Simulation summary

α-cristobalite SiO2(101) with 4.9 single silanols per nm², band of the torsion of OH bonded to Si (2 modes per cell) at the reacting site before the step Hf-O-H* + SiCl4 → Hf-O-SiCl3* + HCl (earlier: HfCl4 binds at O-H and loses Cl as HCl, then H2O replaces the grafted group's Cl with OH, releasing HCl (three times)), 1.6 nm² cell
functional: r²SCAN+rVV10
remark: such values missed their lab check in r2SCAN+rVV10
harmonic wavenumber of the band's lowest mode: 813 cm-1
harmonic wavenumber of the band's highest mode: 839 cm-1
harmonic wavenumber (as seen by a field normal to the surface): 815 cm-1
harmonic wavenumber (as seen by a field parallel to the surface): 830 cm-1

pristine Ru(0001) slab, band of the symmetric B-Cl stretch of Cl bonded to B and Ru (mixed with the motion of the slab's own bonds; skeletal bend at Ru bonded to B, Cl and 9 Ru; one mode per cell) at the reacting site after the step BCl3 → BCl2* + Cl*, cell area 1.0 nm²
functional: rev-vdW-DF2
remark: not checked against measurements; the product may have lower forms
infrared intensity (per cell, field normal to the surface): 2.3 km/mol

Pt5Al3 (No. 55)
functional: optB88-vdW//rev-vdW-DF2
harmonic enthalpy of formation at 298 K: -0.912 eV/atom

InGaZnO4 (amorphous, low density, 5.24 g/cm³), In atom (neighbours O at 2.08, 2.16, 2.17 and 2.20 Å; nearest metal In at 2.93 Å; 2.22 Å from the defect) with the most spin in its sphere at an O vacancy (charge +1; the missing O was bonded to 1 In and 2 Zn; nearest metals Zn at 2.0 Å, In at 2.2 Å, Zn at 2.9 Å, Ga at 3.1 Å and Ga at 3.3 Å)
functional: HSE06 on r²SCAN geometries
remark: not checked against measurements; a learned potential made the glass; it may ionize in a larger cell; this method's Ga and In couplings were 30 to 70% too small in two measured radicals; the isotropic part lacks core polarization; this form is never the stable one in HSE06
isotropic ¹¹⁵In hyperfine coupling: 4093 MHz
principal ¹¹⁵In hyperfine value (smallest in size): 4046 MHz
principal ¹¹⁵In hyperfine value (middle in size): 4049 MHz
principal ¹¹⁵In hyperfine value (largest in size): 4184 MHz

TiRuGe (No. 46), r²SCAN meta-GGA geometry, axes labelled b, a, c from longest to shortest
functional: r²SCAN + spin-orbit coupling
ballistic conductance per area (across the (111) plane): 0.192 ×10¹⁵ S/m²

the aqueous equilibrium [Ni(H2O)6]²⁺ + C10H8N2 ⇌ [Ni(C10H8N2)(H2O)4]²⁺ + 2 H2O, ligand, in any protonation state: 2,2′-bipyridine
functional: LC-ωPBE-D3(BJ)/SMD//B3LYP-D4 with no outer waters
remark: the same calculation in ωB97M-V/SMD missed its lab check; the method's mean absolute error on like measurements is 8.8 log units
log10 of the binding constant at 25 °C: 15.5

the aqueous cleavage of the Si-H bond of SiF3-H by water, 3 further explicit waters, in pure water, associative path
functional: DLPNO-CCSD(T)/CBS//B3LYP-D4 plus ωB97M-V/SMD solvation
remark: this method missed its lab check; no saddle was found, so a constrained structure stands in for it; in ωB97M-V/SMD it lies below a neighboring minimum, so is no barrier from that side
Gibbs energy of the first transition state relative to the separated reactants (Si-O forms, 25 °C): 24.7 kJ/mol

the gas-phase ligand exchange Ir(MeCp)(cod) + Al(CH3)3 → Ir(CH3)(cod) + Al(MeCp)(CH3)2, cod: 1,5-cyclooctadiene
functional: ωB97X-D3(BJ)
Ir-C distance (reacting bond in the first reactant): 2.20 Å
Ir-C Mayer bond order (reacting bond in the first reactant): 1.95
Hirshfeld charge on the Ir in the first reactant: 0.19 e
Al-C distance (reacting bond in the second reactant): 1.96 Å
Al-C Mayer bond order (reacting bond in the second reactant): 1.05
Hirshfeld charge on the Al in the second reactant: 0.59 e

Si(100)-(2×1), with one H on each dimer atom, etch step (*O)2(*SiH)SiF + HF(g) + H2O(g) → (*O)(*SiH)SiF2 + *OH + H2O(g) (HF breaking the Si-O back bond, with H2O as the proton's relay; O inserted in two of its back bonds), 1.18 nm² cell
functional: HSE06-D3(BJ)//r²SCAN+rVV10 with a ωB97M-V cluster correction
remark: r2SCAN+rVV10 missed its lab check on barriers
activation barrier (from the adsorbed state): 0.77 eV
transition-state energy (relative to the separated reactants): 0.00 eV
reverse barrier (from the adsorbed products): 0.77 eV

an extra Mo atom in amorphous Nb2O5, charge 0, mean over cells
functional: r²SCAN+rVV10 on r²SCAN geometries
remark: not checked against measurements; a learned potential made the glass
barrier to migrate 10 Å from its lowest site: 2.64 eV

an antiparallel bilayer of PtS2 in AbC CbA stacking, under a vertical pressure of 4 GPa, sites lettered from the bottom, anions in capitals
functional: HSE06-D3(BJ) on r²SCAN+rVV10 geometries
remark: not checked against measurements; sensitive to the layer spacing, which this method didn't relax
energy (enthalpy) relative to AbC AcB stacking: 384.16 meV per unit cell

Al substituting for Si at the coincidence interface of C54 TiSi2(001) with Si-terminated 3C-SiC(111), one solute atom per 0.59 nm², matched at 3:7 surface cells, rotated by 10.7°, SiC strained by 1.6% and 1%, with a the shortest axis and c the longest
functional: r2SCAN
remark: this method missed its lab check; an idealized interface, with no sites tried inside the SiC
Rice-Wang change in the work of separation per solute atom (negative if embrittling) (solute on the TiSi2 fracture surface): 0.31 eV
change in the work of separation per area (solute on the TiSi2 fracture surface): 0.08 J/m²